{"compound": "MgSbF5", "space_group": "P2_1/c, No. 14", "method": "r2SCAN+rVV10", "shear modulus G [GPa]": 30, "E-modulus [GPa]": 75}
{"compound": "HfNb2C2", "space_group": "R-3m, No. 166", "method": "r²SCAN", "shear modulus G [GPa]": 139, "E-modulus [GPa]": 349}